Simulation summary

r2SCAN on HSE06 geometries gives a Na-for-Al substitution in alpha-Al$_{2}$O$_{3}$ (R-3c, #167) (charge -1, spin 1/2, about C1 symmetry, nucleus: Na with 6 O at 2.04 to 2.25 Å, part of the defect, 2.1 Å from the atom with the most spin) a ²³Na quadrupolar coupling constant C$_{Q}$ of 5.42 MHz and a spin density integrated over the atom's Voronoi cell of 0.011 electrons. HSE06 hybrid DFT predicts that a complex of a Na-for-Sr substitution and a Sc-for-Ti substitution in tetragonal SrTiO$_{3}$ (charge -1, spin 1/2, about C1 symmetry, nucleus: Na with 9 O at 2.52 to 2.89 Å, part of the defect, 2.74 Å from the atom with the most spin) (remark: this charge is never the stable one; some of the distortion may be the host's own) has a ²³Na quadrupolar coupling constant C$_{Q}$ of 0.86 MHz, a η of 0.54, a spin density integrated over the atom's Voronoi cell of -0.002 electrons and a PAW-sphere s spin population of the atom of -0.001 electrons.